DFT results

formula & space group & system & method & strain energy per atom [meV/atom] & mean biaxial stress (tension positive) [GPa] \\
\hline
BaIrRh$_2$In$_4$ & R$\bar{3}$m, #166 & biaxially strained by +4.5% in the (11$\bar{2}$0) plane & PET-OMAD-S (machine-learned potential) & 27.95 & 3.999 \\